[transition-state theory on HSE06-D3(BJ)//r²SCAN+rVV10] OH-terminated amorphous TiO2 (4.1 OH nm⁻²), reaction O-H* + Hf(NMe2)4 → O-Hf(NMe2)3* + HNMe2 (Hf(NMe2)4 = tetrakis(dimethylamido)hafnium) at a full inhibitor layer of aniline (bound by aniline + OH* → C6H6N* + H2O; 2.7 per nm²), surface cell area 1.46 nm², p = 10 Pa (remark: not checked against measurements; one patch of a glass that a learned potential made; with estimated vibrations): activation energy for reaction out of the adsorbed state from the Arrhenius equation at 250 °C = 1.05 eV, common logarithm of the forward reaction rate coefficient (per second, from the adsorbed state) at 250 °C = 3.0, log10 of the reactive sticking coefficient at 250 °C = -0.3
[transition-state theory on r²SCAN+rVV10] bare TiN(100) surface, reaction Mo(PhEt)2 → C16H19Mo* + H* (by C-H scission, on the surface's metal atoms; Mo(PhEt)2 = bis(ethylbenzene)molybdenum) at a full inhibitor layer of butylphosphonic acid (bound by BuPO3H2 → PC4H10O3* + ½ H2; 5.6 per nm²), surface cell area 1.78 nm², p = 10 Pa (remark: not checked against measurements; a surface atom is drawn up, over an unknown barrier; from a constrained structure, not a true saddle; its electronic state is in doubt; with estimated vibrations): activation energy for reaction out of the adsorbed state from the Arrhenius equation at 250 °C = 8.43 eV, log10 of the forward prefactor in s⁻¹ at 250 °C, with the adsorbed state as the initial state = 12.8, common logarithm of the forward reaction rate coefficient (per second, from the adsorbed state) at 250 °C = -68.4, log10 of the reactive sticking coefficient at 250 °C = -83.0